According to r²SCAN, Ti$_{4}$Fe$_{3}$RuRh$_{3}$Sn$_{4}$ (P-43m) has a net spin moment of 0.09 μ_B/atom.
At the r²SCAN level, Ir(NO2)3 (R-3) shows a net spin moment of 0.00 μ_B/atom.
At the r²SCAN level, YMn3Ni2 intermetallic (P6/mmm) (remark: the magnetic order is undecided) shows a net spin moment of 0.55 μ_B/atom.
At the r²SCAN level, Al$_{2}$TaO$_{5}$ (P2$_{1}$/c) shows a net spin moment of 0.00 μ_B/atom.
According to r²SCAN+rVV10, ScInTe$_{2}$ (R-3m) has a net spin moment of 0.00 μ_B/atom.
According to r²SCAN, CaY2HfSe6 (Fdd2) has a net spin moment of 0.00 μ_B/atom.
At the r²SCAN level, K2TiO2S (Cmcm) shows a net spin moment of 0.00 μ_B/atom.
At the r²SCAN level, MnFeAl (P4/mmm) shows a net spin moment of 1.90 μ_B/atom.
At the r²SCAN+rVV10 level, CrTi$_{3}$Se$_{6}$S$_{2}$ (R-3m) (remark: the magnetic order is undecided) shows a net spin moment of 0.00 μ_B/atom.
According to r²SCAN+rVV10, CuNbO$_{2}$(CO$_{3}$) (Pccn) has a net spin moment of 0.00 μ_B/atom.
At the r²SCAN+rVV10 level, MoAgAsS (P-6m2) (remark: the magnetic order is undecided) shows a net spin moment of 0.03 μ_B/atom.
According to r²SCAN, Ce2CoSe4 (P21) has a net spin moment of 0.00 μ_B/atom.
At the r²SCAN+rVV10 level, NbCrP$_{3}$ (P2$_{1}$/m) shows a net spin moment of 0.01 μ_B/atom.
According to r²SCAN+U, Cs3Fe3Os4O16 (P-43m) has a net spin moment of 0.12 μ_B/atom.
At the r²SCAN+rVV10 level, CaAc$_{2}$AgAs$_{3}$ (R3m) shows a net spin moment of 0.00 μ_B/atom.
At the r²SCAN level, La2Rh3C2 (Cmmm) shows a net spin moment of 0.00 μ_B/atom.